Calculated properties

r2SCAN+rVV10 gives LaAgSe2 in P212121 an average electron effective mass of 1.30 mₑ.
r2SCAN+rVV10 gives PaHTeS in R3m, no. 160 an effective mass of electrons in the (001) plane of 7.1 mₑ.
r2SCAN shifted to the HSE06 gap gives Na4ScIn3S8 in R-3m, no. 166 a calculated optical absorption onset relative to Eg of 0.41 eV, a lowest photon energy with direct absorption coefficient α_dir ≥ 10 μm⁻¹ of 3.56 eV, a direct absorption coefficient at 589 nm of 0.00 per μm and an ideal solar cell efficiency for a 0.5 μm thick absorber with direct absorption only of 4.9 %.
r2SCAN+U+rVV10 gives Mg4NiO4(OH)2 in P-3m1, no. 164 a Ni atomic magnetic moment μ(Ni) of 1.70 μ_B.
DFT (r2SCAN) predicts that La2Ni4InP3 in P-4m2, no. 115 has a Fermi-level density of states of 0.47 per eV per atom.
DFT (r2SCAN) predicts that Hf4CuZn in P4/mmm, no. 123 has a Re(ε) at 633 nm of 5.2 and an optical dielectric constant (imaginary part, 633 nm) of 19.
DFT (r2SCAN) gives NaCrPaS4 in Imma, no. 74 a Cr atomic magnetic moment μ(Cr) of 3.13 μ_B and a Pa atomic magnetic moment μ(Pa) of 0.55 μ_B.
DFT (r2SCAN) gives Cu3Au2Ga2 in C2/m a maximum ρλ over the transport axes of 11.7 ×10⁻¹⁶ Ω m².